DFT results

When Cu2CdSiTe4 (I-42m) is measured, the density is 5.8811 g/cm³ (tetragonal, calculated from X-ray cell).
Task: estimate the r2SCANh result for stannite Cu2CdSiTe4 in I-42m.
Answer: theoretical minimum direct energy gap 1.32 eV, theoretical band gap including spin-orbit coupling 1.13 eV, density ρ 5.78 g/cm^3 and decomposition energy ΔEd (compound minus competing phases) -4 meV/atom

Q: What does DFT-r2SCAN give for a (10-17) slab of Ni3Si4 in R-3m (spin-unpolarized)?
A: The work function Φ is 4.68 eV.

Task: estimate the DFT-r2SCAN result for a (40-1) slab of Cu5Au7 in C2/m.
Answer: specific surface energy 1.05 J m⁻²

Q: What does r2SCAN+rVV10 give for Cs2Sr3Cl8 in C2/m (remark: without LO-TO splitting)?
A: The highest Γ-point phonon frequency is 208 cm⁻¹.